Calculations on the reaction Ir(C2H4)2(acac)* → Ir(C2H4)(acac)* + C2H4* on Ir(211) precovered with 2.2 Si per nm² (1.82 nm² cell, acac: acetylacetonate) with harmonic transition-state theory on r²SCAN+rVV10//rev-vdW-DF2 (remark: the same calculation in rev-vdW-DF2 missed its lab check on clean surfaces' barriers; an adsorbed state may be short-lived; only an estimate, as no saddle converged; may be too fast, as any rise to the separated fragments isn't counted) yield a decadic logarithm of the forward rate coefficient in s⁻¹ at 200 °C of 5.9, a decadic logarithm of the forward rate coefficient in s⁻¹ at 300 °C of 7.1 and a decadic logarithm of the forward rate coefficient in s⁻¹ at 400 °C of 7.9.
Calculations on the reaction CH3NH2* → CH2NH2* + H* on Al-terminated Ni2Al3(10-11) with harmonic transition-state theory on optB88-vdW//rev-vdW-DF2 (remark: the same calculation in rev-vdW-DF2 missed its lab check on barriers) yield a decadic logarithm of the forward rate coefficient in s⁻¹ at 200 °C of -1.2, a decadic logarithm of the forward rate coefficient in s⁻¹ at 300 °C of 1.1, a decadic logarithm of the forward rate coefficient in s⁻¹ at 400 °C of 2.7, a log10 of the site-normalized backward rate constant in s⁻¹ at unit coverages, 300 °C of -4.0 and a log10 of the reactive uptake coefficient per gas-surface collision at T = 300 °C of -4.5.
Calculations on the reaction (CH3)2NNH2* → N(CH3)2* + NH2* on Ru(0001) precovered with 1.3 PhEt per nm² (1.59 nm² cell, PhEt: ethylbenzene) with harmonic transition-state theory on rev-vdW-DF2 (remark: this method missed its lab check on clean surfaces' barriers; may be too fast, as any rise to the separated fragments isn't counted) yield a decadic logarithm of the forward rate coefficient in s⁻¹ at 200 °C of 10.2, a decadic logarithm of the forward rate coefficient in s⁻¹ at 300 °C of 10.8 and a decadic logarithm of the forward rate coefficient in s⁻¹ at 400 °C of 11.2.
Calculations on AlH3(N(CH3)3)* dissociation to AlH3* and N(CH3)3* on a molybdenum (110) surface precovered with 5.3 I nm⁻² (1.12 nm² cell) with harmonic transition-state theory on RPBE//rev-vdW-DF2 (remark: it may split as it lands; the layer rearranges into a higher form than its reference, and a lower one may exist; no saddle, and the path may rise further; may be too fast, as any rise to the separated fragments isn't counted) yield a decadic logarithm of the forward rate coefficient in s⁻¹ at 200 °C of 5.0, a decadic logarithm of the forward rate coefficient in s⁻¹ at 300 °C of 6.6 and a decadic logarithm of the forward rate coefficient in s⁻¹ at 400 °C of 7.8.
Calculations on the reaction Rh(EtCp)(chd)* + H* → Rh(chd)* + EtCpH* on Rh(211) (EtCpH: 1-ethylcyclopentadiene, chd: 1,3-cyclohexadiene) with harmonic transition-state theory on rev-vdW-DF2 (remark: this method missed its lab check on barriers; an adsorbate's ring lies on the surface, and has nearly left its metal; the path may rise further; only an estimate, as no saddle converged) yield a log10 of the forward rate constant in site⁻¹ s⁻¹ at 200 °C and unit coverages of -17.3, a log10 of the forward rate constant in site⁻¹ s⁻¹ at 300 °C and unit coverages of -11.9 and a log10 of the forward rate constant in site⁻¹ s⁻¹ at 400 °C and unit coverages of -8.1.
With harmonic transition-state theory on rev-vdW-DF2, we obtain for the reaction Si3H8* + Br* → SiH3SiH2SiH2* + HBr* on Si-terminated hexagonal MoSi2(10-11) (remark: this method missed its lab check on barriers; the surface itself rearranges) a log10 of the forward rate constant in site⁻¹ s⁻¹ at 200 °C and unit coverages of -5.6, a log10 of the forward rate constant in site⁻¹ s⁻¹ at 300 °C and unit coverages of -2.5 and a log10 of the forward rate constant in site⁻¹ s⁻¹ at 400 °C and unit coverages of -0.3.
With harmonic transition-state theory on rev-vdW-DF2, we obtain for the reaction CoCp(CO)2* → Co(cyclo[CCHCHCHCH])(CO)2* + H* on Co/Si-terminated CoSi(100) precovered with 14.1 Si per nm² (1.56 nm² cell) (remark: this method missed its lab check on clean surfaces' barriers; the surface itself rearranges; the barrier may be too high, as the path starts above the reactants' lowest state; may be too fast, as any rise to the separated fragments isn't counted) a decadic logarithm of the forward rate coefficient in s⁻¹ at 200 °C of 0.7, a decadic logarithm of the forward rate coefficient in s⁻¹ at 300 °C of 3.1 and a decadic logarithm of the forward rate coefficient in s⁻¹ at 400 °C of 4.8.
Calculations on the reaction Al(Me-amd)I* → AlI* + Me-amd* on Al/Cu-terminated η2-CuAl(001) (axes b < c < a) (Me-amd: N,N'-dimethylacetamidinate) with harmonic transition-state theory on r²SCAN+rVV10//rev-vdW-DF2 (remark: the same calculation in rev-vdW-DF2 missed its lab check on barriers; the saddle has no imaginary mode on a rigid slab) yield a decadic logarithm of the forward rate coefficient in s⁻¹ at 200 °C of 2.1, a decadic logarithm of the forward rate coefficient in s⁻¹ at 300 °C of 4.1, a decadic logarithm of the forward rate coefficient in s⁻¹ at 400 °C of 5.6 and a log10 of the site-normalized backward rate constant in s⁻¹ at unit coverages, 300 °C of 6.9.
With harmonic transition-state theory on RPBE//rev-vdW-DF2, we obtain for the reaction Ni(Me-amd)2* → Ni(CH3NC(CH3)NCH2)(Me-amd)* + H* on Ni/Si-terminated NiSi(111) precovered with 3.9 CH3 per nm² (1.54 nm² cell, Me-amd: N,N'-dimethylacetamidinate) (remark: the layer rearranges into a higher form than its reference, and a lower one may exist; may be too fast, as any rise to the separated fragments isn't counted) a decadic logarithm of the forward rate coefficient in s⁻¹ at 200 °C of 1.8, a decadic logarithm of the forward rate coefficient in s⁻¹ at 300 °C of 3.7, a decadic logarithm of the forward rate coefficient in s⁻¹ at 400 °C of 5.0 and a base-10 logarithm of the reaction probability per incident gas molecule at 300 °C, if not blocked by the layer of -19.1.
Calculations on SiH2Cl2* → SiHCl2* + H* on the Si-terminated CoSi2(111) surface with 1.3 iPr-amd/nm² preadsorbed (1.49 nm² cell, iPr-amd: N,N'-diisopropylacetamidinate) with harmonic transition-state theory on RPBE//rev-vdW-DF2 (remark: the reactant is unbound in this method, so this means little) yield a decadic logarithm of the forward rate coefficient in s⁻¹ at 200 °C of -4.8, a decadic logarithm of the forward rate coefficient in s⁻¹ at 300 °C of -1.9 and a decadic logarithm of the forward rate coefficient in s⁻¹ at 400 °C of 0.2.
Calculations on the surface step NH3* + F* → NH2* + HF* on the Al/Ru-terminated (110) face of RuAl with harmonic transition-state theory on r²SCAN+rVV10//rev-vdW-DF2 (remark: the same calculation in rev-vdW-DF2 missed its lab check on barriers; the slab's lower magnetic state isn't used) yield a log10 of the forward rate constant in site⁻¹ s⁻¹ at 200 °C and unit coverages of -0.8, a log10 of the forward rate constant in site⁻¹ s⁻¹ at 300 °C and unit coverages of 1.3, a log10 of the forward rate constant in site⁻¹ s⁻¹ at 400 °C and unit coverages of 2.9 and a log10 of the site-normalized backward rate constant in s⁻¹ at unit coverages, 300 °C of 9.5.
Calculations on the reaction CH3* → CH2* + H* on Al-terminated D023-ZrAl3(110) with harmonic transition-state theory on r²SCAN+rVV10//rev-vdW-DF2 (remark: the same calculation in rev-vdW-DF2 missed its lab check on barriers) yield a decadic logarithm of the forward rate coefficient in s⁻¹ at 200 °C of -0.2, a decadic logarithm of the forward rate coefficient in s⁻¹ at 300 °C of 1.9, a decadic logarithm of the forward rate coefficient in s⁻¹ at 400 °C of 3.4 and a log10 of the site-normalized backward rate constant in s⁻¹ at unit coverages, 300 °C of 0.3.